{"formula": "Al substituting for Ni at the Σ5 (210)[001] symmetric tilt grain boundary in NiAl with the CsCl structure", "case": "one antisite atom per 0.73 nm²", "xc": "r2SCAN meta-GGA", "remark": "not checked against measurements", "ΔE_seg for the lowest-energy segregation site, bulk NiAl substitutional reference (negative = attractive) [eV]": -1.10}